DFT results

crystal	case	functional	Zn-N internuclear distance for the bond formed in going from reactants to products [Å]	Zn-N MBO (bond formed on reaction)
reactant complex of the gas-phase ligand exchange Rh(Me-amd)(CO)2 + Zn(C2H5)2 → Rh(C2H5)(CO)2 + Zn(Me-amd)(C2H5)	singlet; Me-amd: N,N'-dimethylacetamidinate	ωB97X-D3(BJ)	2.36	0.12